We ran PBE on WRu2Al (space group #225) (on the lattice of WFe2Al) and found that its density of states within about 0.2 eV of the Fermi level is 0.796 states/eV per atom and its mean Fermi velocity is 3.063 10⁵ m/s. We ran PET-OMat-S (machine-learned potential) on CuPt-ordered GaAlAs2 (remark: without LO-TO splitting) and found that its highest zone-center phonon frequency is 347 cm-1. When a sheet of Mo2SSe3 (+4% uniaxial strain along a shortest lattice vector) is calculated with GFN1-xTB (tight binding), the lowest optical phonon at the zone centre (negative if imaginary) is 85.73 cm⁻¹. When LiNbO3-type MgTiO3 (space group R3c) is calculated with r2SCAN, the density is 3.916 g/cm³, the mean distance to the nearest neighbour is 1.888 Å, the lattice constant a is 5.069 Å, the lattice constant c is 13.74 Å and the mean distance from the Ti site to its 6 nearest neighbours is 1.995 Å. Experimentally, it has a = 5.077, c = 13.716 Å (LiNbO3-type, quenched from 21 GPa and 1600 °C, measured at ambient pressure, powder X-ray diffraction). Experimentally, MgTiO3 (R-3) has a density of 3.91 g/cm³ (298 K).